Calculated properties

Crystal  Symmetry  Theory  Hole polaron coupling constant α  Electron Fröhlich coupling constant
paratellurite (tellurium(IV) oxide)  -  r2SCAN  3.8  2.5
Zr$_{3}$O$_{3}$N$_{2}$  #63  r2SCAN  1.9  1.9
beta-Ga2O3  C2/m  r2SCAN  4.7  1.2
2H-gallium monoarsenide  -  r2SCAN  0.16  0.058